Simulation summary

## Y3Bi4O8Cl5 (P4mm, no. 99)
r2SCAN results
density: 6.59 g/cm³
energy above competing phases: 47 meV/atom
cohesive energy: 4.84 eV/atom

## Na5AgPdF8 (Immm, no. 71)
r2SCAN results
density: 4.02 g/cm³
energy above competing phases: 51 meV/atom
cohesive energy: 3.67 eV/atom

## GdNi2Ge2 (I4/mmm, no. 139)
r2SCAN results
density: 8.65 g/cm³
cohesive energy: 4.91 eV/atom
states at Fermi level: 0.66 per eV per atom

## VB2 (vanadium diboride) (I4_1/amd, no. 141)
PBE results
density: 5.13 g/cm³
energy above competing phases: 13 meV/atom
cohesive energy: 6.69 eV/atom
states at Fermi level: 0.49 per eV per atom
experiment: VB2 (AlB2 type, P6/mmm): density 5.1 g/cm³ (X-ray density); VB2 (P6/mmm): cohesive energy 438.2 kcal/mol (derived from formation enthalpy at 298 K)

## Ca2AuBi (Fm-3m, no. 225)
r2SCAN results
density: 7.42 g/cm³
energy above competing phases: 3 meV/atom
cohesive energy: 3.40 eV/atom

## MnO (manganese(II) oxide) (Cmmm, no. 65)
r²SCAN+U results
density: 4.79 g/cm³
energy above competing phases: 48 meV/atom
experiment: MnO (Fm-3m): density 5.39 g/cm³ (single crystal, 298 K)

## Ac2CoNpO7 (Imma)
r2SCAN results
density: 8.65 g/cm³
energy above competing phases: 136 meV/atom
cohesive energy: 6.24 eV/atom

## K2WMoO6 (C2/m)
r²SCAN+U results
density: 5.99 g/cm³

## Hg2CdIn (C222, no. 21)
r2SCAN results
density: 10.35 g/cm³
energy above competing phases: 22 meV/atom
cohesive energy: 1.09 eV/atom
states at Fermi level: 0.326 per eV per atom

## Ba2NdBiO6 (P2_1/c, no. 14)
r2SCAN results
density: 7.19 g/cm³
energy above competing phases: -70 meV/atom

## ScRuPtAl (F-43m, no. 216)
r2SCAN results
density: 10.13 g/cm³
cohesive energy: 5.93 eV/atom
states at Fermi level: 0.081 per eV per atom

## Cs2NaSb (Cmcm, no. 63)
PBE results
density: 3.44 g/cm³
energy above competing phases: -10 meV/atom
cohesive energy: 1.71 eV/atom

## BeAl2O4 (beryllium aluminate) (P2_1/m, no. 11)
r2SCAN results
density: 2.93 g/cm³
cohesive energy: 6.35 eV/atom
experiment: BeAl2O4 (Pnma): density 3.76 g/cm³

## BaCu6S4 (I4/mmm, no. 139)
r2SCAN results
density: 5.96 g/cm³
cohesive energy: 3.96 eV/atom

## LiCoP2O7 (P1, no. 1)
r²SCAN+U results
density: 3.49 g/cm³
energy above competing phases: 9 meV/atom

## Fe3O4F (Cc, no. 9)
r²SCAN+U results
density: 5.00 g/cm³
energy above competing phases: 35 meV/atom

## K2BiAuO4 (C2/m, no. 12)
r2SCAN results
density: 6.52 g/cm³
energy above competing phases: 106 meV/atom
cohesive energy: 3.44 eV/atom

## WRuB2 (Imm2)
r2SCAN results
density: 11.87 g/cm³
cohesive energy: 6.84 eV/atom
states at Fermi level: 0.27 per eV per atom

## Rb2Ba4S5 (P2/m)
r²SCAN+rVV10 results
density: 3.62 g/cm³
cohesive energy: 4.39 eV/atom

## Cu2CrVO4 (P2/m, no. 10)
r²SCAN+U results
density: 5.50 g/cm³

## LiCuS (P4/nmm)
r2SCAN results
density: 3.95 g/cm³
energy above competing phases: 55 meV/atom
cohesive energy: 3.62 eV/atom

## beta-vanadium pentoxide (P2_1/m, no. 11)
r2SCAN results
density: 3.71 g/cm³
cohesive energy: 5.81 eV/atom
experiment: V2O5 (Pmmn): cohesive energy 5.56 eV per atom; V2O5 (rhombic, Pmmn): density 3.357 g/cm³ (291 K)

## TlCdF3 (thallium cadmium fluoride) (I4/mcm, no. 140)
r²SCAN+rVV10 results
density: 7.49 g/cm³
energy above competing phases: -3 meV/atom
cohesive energy: 3.54 eV/atom
experiment: TlCdF3 (perovskite (cubic), Pm-3m): density 7.309 g/cm³ (298 K, X-ray)

## Ca2HgPb (Fm-3m, no. 225)
r2SCAN results
density: 7.10 g/cm³
energy above competing phases: -65 meV/atom
cohesive energy: 2.57 eV/atom
states at Fermi level: 0.00 per eV per atom

## TiCoSi (Pnma)
r2SCAN results
density: 5.80 g/cm³
energy above competing phases: -39 meV/atom
cohesive energy: 5.46 eV/atom
states at Fermi level: 0.45 per eV per atom

## Tl2Cu3O4 (I4/mmm, no. 139)
rev-vdW-DF2 results
density: 7.13 g/cm³
energy above competing phases: 57 meV/atom
states at Fermi level: 0.39 per eV per atom

## Pb4Br5Cl3 (Pm)
r²SCAN+rVV10 results
density: 6.62 g/cm³
energy above competing phases: 3 meV/atom
cohesive energy: 3.20 eV/atom

## Ba2SiTe4 (P2_1/m, no. 11)
r2SCAN results
density: 5.05 g/cm³
cohesive energy: 3.83 eV/atom
experiment: density 5.22 g/cm³ (monoclinic)

## La2EuO3I3 (Pmmn, no. 59)
r2SCAN results
density: 5.84 g/cm³
energy above competing phases: 11 meV/atom
cohesive energy: 5.35 eV/atom

## AlHTe (P2_13, no. 198)
r2SCAN results
density: 3.58 g/cm³
energy above competing phases: 62 meV/atom
cohesive energy: 3.01 eV/atom

## tetragonal NbRu
r2SCAN results
density: 10.21 g/cm³
energy above competing phases: 80 meV/atom
cohesive energy: 6.59 eV/atom
states at Fermi level: 1.12 per eV per atom

## CoCuSb2 (P-3m1)
r2SCAN results
density: 8.52 g/cm³
energy above competing phases: 91 meV/atom
cohesive energy: 3.43 eV/atom
states at Fermi level: 0.64 per eV per atom